Simulation summary

Within r2SCAN+rVV10, a surface Al atom (bonded to 5 O; 1.5 Å below the adsorbate-free surface's top heavy atom) beside intact adsorbed SiHCl3 on bare (0001) surface of α-Al2O3 (coverage 0.73 per nm²) (remark: at best metastable, as a reacted form is lower; a bond of the surface opens) is found to have a shortest bond length Al-O of 1.81 Å and a longest bond length Al-O of 1.89 Å.
A substitutional Cu dopant (Cu_Ge) in germanium (Ge) (net spin 2 μB at charge -1 and 1 μB at charge -2) was studied in DD-r2SCAN (remark: the spin is unsure; depends on the cell's size), where its transition level above valence band (-1/-2) equals 0.36 eV and its transition level below conduction band (-1/-2) equals 0.34 eV. Experiment gives Ge (Fd-3m) a defect level above the valence band of 330 meV (single crystal, for Cu, acceptor, -/-- transition) and a defect level below the conduction band of 0.26 eV (for Cu, substitutional acceptor, 2-/3-, Hall vs temperature).
Within PBEsol on r2SCAN geometries, Ti on Rh's site at the intrinsic stacking fault on (111) in Rh in Fm-3m (remark: not checked against measurements) is found to have a segregation energy (on the site nearest the fault plane, negative if bound) of -0.188 eV.
Within HSE06 on r2SCAN+rVV10 geometries, La/Al co-doped HfO2 (6.25/6.25 cat.%, antipolar o-phase, Pbca) with 3.12% of its O sites vacant for charge balance (stress-free, one quasi-random Hf28La2Al2O62 cell) (remark: not checked against measurements) is found to have a calculated band gap (counting any defect levels) of 5.61 eV.
orthorhombic Ni3Sn in Pmmn (with the a axis shorter than b) was studied in r²SCAN, where its lattice constant a equals 4.2245 Å, its lattice constant b equals 5.2791 Å and its lattice constant c equals 4.4954 Å.
Within ωB97M-V/C-PCM//B3LYP-D4, Ge–Ge bond scission by aqueous OH⁻ in Ge(SiH3)2(OH)-GeH3 (SiGe cluster model) (3 further explicit waters, etchant at 1 mol/L, associative path) (remark: this method missed its lab check) is found to have a Gibbs energy of the product complex relative to the separated reactants (25 °C) of 20.8 kJ/mol.
SiOH* → OH* + Si* on Ru(10-11) was studied in harmonic transition-state theory on optB88-vdW//rev-vdW-DF2 (remark: the same calculation in rev-vdW-DF2 missed its lab check on barriers), where its log10 of the forward rate constant in s⁻¹ (200 °C) equals -1.5, its log10 of the forward rate constant in s⁻¹ (300 °C) equals 0.8, its log10 of the forward rate constant in s⁻¹ (400 °C) equals 2.5 and its log10 of the backward rate constant in s⁻¹ (300 °C, per site at unit coverages) equals 5.9.
2H-MoS2 (space group P63/mmc) doped with 2.3×10²¹ cm⁻³ vanadium occupying 12.5% of the molybdenum sites (bulk layered crystal, periodic array of neutral dopants, at the undoped r2SCAN+rVV10 lattice, no spin-orbit coupling) was studied in LAK on r2SCAN+rVV10 geometries (remark: the same calculation in HSE06 missed its lab check), where its calculated change in the band gap (undoped host with as many holes in jellium) equals 0.011 eV, its optical effective mass (undoped host with as many holes in jellium) equals 0.978 m_e and its unscreened plasma energy (undoped host with as many holes in jellium) equals 1.80 eV.
the gas-phase dissociative ionization e⁻ + RuCpMe(CO) → RuMe(CO) + Cp⁺ + 2 e⁻ was studied in ωB97M-V//ωB97X-D3(BJ) (remark: not checked against measurements), where its thermochemical threshold energy at 0 K equals 12.09 eV.
Within optB88-vdW//r2SCAN+rVV10, the reaction O-H* + Si3H8 → O-SiH(SiH3)2* + H2 on methyl-functionalized amorphous SiO2 (model of SiOCH) with 2.8 Si-CH3/nm² and 1.4 OH/nm² (1.45 nm² cell) (remark: r2SCAN+rVV10 missed its lab check on barriers; one patch of a glass that a learned potential made; the slab may have a lower form) is found to have an activation barrier (from the adsorbed state) of 1.65 eV and a transition-state energy (relative to the separated reactants) of 0.94 eV.
Within ωB97M-V//ωB97X-D3(BJ), gaseous GaMe(tBu) (name: (tert-butyl)(methyl)gallium) is found to have a Ga 4p share of the extra electron's orbital in the relaxed anion of 41 %, a Ga 4s share of the extra electron's orbital in the relaxed anion of 25 %, a C 2p share of the extra electron's orbital in the relaxed anion of 18 %, a H 1s share of the extra electron's orbital in the relaxed anion of 7 %, a share of the extra electron's orbital in the relaxed anion that lies outside the free atoms' occupied shells of 6 % and a root-mean-square radius of the extra electron's orbital in the relaxed anion of 2.2 Å.
epitaxial V strained to the in-plane lattice of Re(0001) was studied in r2SCAN+rVV10, where its lower principal misfit strain (positive if stretched) (against its own bcc (110)) equals -7.5 %, its higher principal misfit strain (positive if stretched) (against its own bcc (110)) equals 13.3 % and its biaxial misfit strain (positive if stretched) (against fcc (111) at the same volume per atom) equals 3.8 %.
A Ta atom (in Cl3Ta; bonded to 3 Cl, and to Si and 2 Ni of the surface) of reacted TaCl5 (split into Cl3Ta (on Ni and Si) and 2 × Cl (on Si)) on pristine NiSi(010) in the Pnma setting with b as the smallest lattice parameter (coverage 0.89 per nm²) was studied in PBEsol ΔSCF on r2SCAN+rVV10 geometries (remark: not checked against measurements; the thin slab distorts; the surface is metastable, as it has a lower form; other products may be lower; less sure for a transition metal in a compound), where its core-level Ta 4f7/2 binding-energy shift (relative to Ta bonded to 5 Cl in gaseous TaCl5, after adding the adsorbate-free surface's work function) equals -4.44 eV.
The band of the skeletal bend at CH bonded to two C and Ru (mixed with the antisymmetric Ru-C stretch of CH bonded to two C and Ru; 2 modes per cell) at the reacting site after the step Si-H* + RuCp2 → Si-Ru(C5H5)* + CpH on Si(100)-(2×1), with one H on each dimer atom (1.2 nm² cell) was studied in GGA-PBEsol (remark: not checked against measurements; the product may have lower forms), where its infrared intensity (per cell, field normal to the surface) equals 1.2 km/mol.
Tetrakis(dimethylamido)zirconium adsorbed on a full inhibitor layer of aniline (bound by aniline → C6H6N* + ½ H2; 4.5 per nm²) on pristine (100) surface of TiN (1.78 nm² cell) was studied in optB88-vdW//r2SCAN+rVV10 (remark: not checked against measurements; its electronic state is in doubt), where its molecular adsorption energy (negative if bound) equals -0.86 eV.
Cl in place of one Ir atom 3.5 Å below the Si-terminated IrSi(011) surface (axes b < a < c, Cl relaxes off the site) was studied in rev-vdW-DF2 (remark: a whole plane shifted sideways, so it may depend on the slab's size), where its height of Cl above the clean surface's top atoms equals -3.62 Å, its displacement of Cl from the lattice site equals 0.91 Å, its distance from Cl to the nearest Ir equals 2.30 Å, its distance from Cl to the nearest Si equals 2.32 Å, its Bader charge of Cl equals -0.68 e and its largest displacement of a host atom equals 0.75 Å.